| Crystal | Symmetry | System | Theory | Lowest zone-centre optic mode frequency (negative when imaginary) [cm^-1] |
|---|---|---|---|---|
| AlHfLiPd | F$\bar{4}$3m, no. 216 | - | PET-MAD-S 1.6+D3(BJ) (machine-learned potential) | 164.6 |
| AgAlZr | P$\bar{6}$m2, no. 187 | +0.75% uniaxial strain along [0001] | BLYP | 95.87 |